According to HSE06+D3, Ca2In2SeS4 in P-3m1 has a total magnetic moment per atom of 0.0 μB per atom.
According to phonons alone in r2SCAN, at 300 K, Y2Cu2Ge3 in Cmcm has an electron λ<sub>mfp</sub> (300 K, r2SCAN, any SOC correction applied) of 9.8 nm and a phonon-limited electrical resistivity at room temperature of 36.18 μΩ·cm.
According to Boltzmann equation in r2SCAN, ordered CuIn<sub>0.5</sub>Al<sub>0.5</sub>SeS in P1, No. 1 has a r2SCAN BTE lattice thermal conductivity at room temperature, averaged over x, y and z of 4.98 W m-1 K-1, a r2SCAN BTE phonon thermal conductivity κ<sub>ph</sub> in the direction of poorest heat conduction at room temperature of 4.76 W m-1 K-1, an anisotropy factor κ<sub>lat</sub>(max)/κ<sub>lat</sub>(min) at room temperature from the BTE with the r2SCAN meta-GGA of 1.09, a mean ratio of phonon line width to phonon frequency at room temperature (DFT-BTE, r2SCAN) of 2.81 % and an off-diagonal fraction κ<sub>OD</sub>/κ<sub>L</sub> at room temperature (BTE, r2SCAN) of 1.72 %.
At the r2SCAN with independent particles and HSE06's gap, at long wavelengths level, brookite TiO<sub>2</sub> shows an independent-particle birefringence Δn in the long-wavelength limit of 0.079 and an independent-particle refractive index in the long-wavelength limit of 2.36. Measurements on TiO2 (Pbca) find a size of the birefringence of 0.117 (brookite, single crystal, at 589 nm) and a refractive index of 2.6 (brookite, at 589 nm, single listed value).
At the hybrid DFT (HSE06) level, CdAl<sub>4</sub>P<sub>4</sub>Se in R3m, No. 160 shows a mean atomic volume of 22 Å3/atom.
According to DFT (r2SCAN), Sc<sub>5</sub>OsZn<sub>4</sub> in P4/mmm, No. 123 has a ΔH<sub>f</sub> of -0.4 eV per atom.
At the the Bethe-Salpeter equation (on r2SCAN's bands) level, alpha-Mg<sub>2</sub>V<sub>2</sub>O<sub>7</sub> shows a BSE binding energy of the lowest singlet exciton of 2.174 eV, a singlet–triplet energy gap ΔE<sub>ST</sub> of 345.4 meV, a lowest bright exciton oscillator strength for optimally polarised light of 0.4 per nm³, a total oscillator strength f<sub>tot</sub> of the first bright exciton of 0.12 per nm³, an energy of the first non-dark singlet exciton relative to the lowest singlet of 46 meV and an E(first bright exciton) − E(S<sub>1</sub>) of 398 meV.
At the DFT (r2SCAN) level, Pd3Se4 in Fd-3m shows a total magnetic moment per atom of 0.0 μB per atom.
According to DFT (r2SCAN), the (321) face of ScV<sub>2</sub>Al<sub>4</sub> in I4/mmm, No. 139 has a WF of 4.0 eV.
At the HSE06, on the structure from r2SCAN+rVV10 level, CuAlTe2 in I-42d shows an optical dielectric constant ε<sub>∞</sub> calculated with HSE06 of 7.80.
According to r2SCAN, with independent particles, Ti<sub>2</sub>GaSb<sub>3</sub> in P-4m2, No. 115 has an Im(ñ) of the film at 365 nm of 3.39 and a film refractive index at 365 nm of 3.41.
According to DFT (r2SCAN), Bi<sub>3</sub>Cu<sub>2</sub>Sb<sub>3</sub>O<sub>14</sub> in R-3m, No. 166 has a ρ<sub>calc</sub> of 7.99 g cm⁻³, an energy relative to the most stable decomposition products of 55 meV/atom, a crystal binding energy relative to isolated atoms of 4.15 eV per atom and a Fermi-level density of states of 0.09 per eV per atom.
According to DFT (r2SCAN), TaVB<sub>4</sub> in P6/mmm, No. 191 has a largest site-resolved magnetic moment of 0.63 Bohr magnetons, a saturation magnetization of 0.00 T, an abs((N_↑ − N_↓)/(N_↑ + N_↓)) at E<sub>F</sub> of 0.00 % and an energy of the lowest non-ferromagnetic order relative to the ferromagnetic state of -8 meV per magnetic atom.
According to DFT (r2SCAN), Fe<sub>2</sub>Co<sub>2</sub>Al<sub>7</sub> in I4/mmm, No. 139 has a hyperbolic window width ΔE of 0.06 eV, a chroma √(a*² + b*²) of 1, a lightness in CIE L*a*b* colour space of 76, a colour coordinate a* of -1, a b* of -1 and a minimum plasma frequency over polarization directions of 0.52 eV.
At the r2SCAN+rVV10 level, the (110) surface of NaPH2 in C2/c shows a γ<sub>surf</sub> of 0.2 J/m^2.
At the r2SCAN+rVV10 level, Ag<sub>2</sub>BiCuSe<sub>4</sub> in I-4, No. 82 shows a ΔH<sub>f</sub> of -0.1 eV per atom.
At the r2SCAN+U, with HSE06's ε∞ level, Li<sub>2</sub>NiW<sub>2</sub>O<sub>8</sub> in P-1, No. 2 shows a maximum zone-center phonon frequency with LO-TO splitting of 969 cm⁻¹.
According to DFT (r2SCAN), the (10-14) face of CsLaSe<sub>2</sub> in R-3m, No. 166 has a γ<sub>surf</sub> of 0.3 J/m^2.
At the AMSET without the carriers' screening of phonons (r2SCAN's bands fitted to HSE06's, with spin-orbit coupling) level, Ag2MgSiTe4 in I-42m, No. 121 shows an AMSET hole drift mobility at T = 900 K of 19 cm²/Vs, a p-type PF_max (AMSET, 900 K) of 16.4 μW/(cm K²), an AMSET thermopower at 900 K for 10¹⁹ cm⁻³ hole doping of 434 μV/K, a maximum p-type thermoelectric figure of merit at 900 K (assumed κ<sub>L</sub>) of 0.87, an AMSET-calculated p-type mobility at 900 K along the axis with the second-highest mobility of 20 cm²/Vs and an intrinsic hole–polar-phonon scattering rate at 900 K of 110.8 per ps.
At the DFT (r2SCAN) level, HfTi<sub>2</sub>N in C2/m, No. 12 shows a K<sub>0</sub> of 149 GPa.
According to RPBE, LaMgCu<sub>2</sub> in P6<sub>3</sub>/mmc, No. 194 (compare: mixture) has a GGA-RPBE atomic volume of 21.87 Å3/atom and a ΔE<sub>f</sub> (RPBE) of -0.196 eV per atom.
At the phonons at Γ and the response to a field (r2SCAN+rVV10) level, chalcopyrite MgSnP<sub>2</sub> shows a static dielectric constant ε<sub>s</sub> (AMSET input) of 10.6 and an effective phonon energy for polar optical scattering of 44 meV.
According to DFT (r2SCAN), the (210) face of ordered Mg<sub>0.2</sub>Cd<sub>0.8</sub>S in I-4, No. 82 has an ionization energy of 6.3 eV.
At the DFT (r2SCAN) level, LaPdSn in Pnma, No. 62 shows a ratio of the second-largest to the largest principal plasma energy of 0.89, a total solar absorptance of a smooth, flat surface of 51 %, a visible light transmission (VLT) at 10 nm film thickness of 28 %, a negative of the ratio of the real to the imaginary part of the permittivity at 800 nm of 0.00, a reflectance at 800 nm of 48 % and a 800 nm reflectivity contrast between light polarizations of 13 points.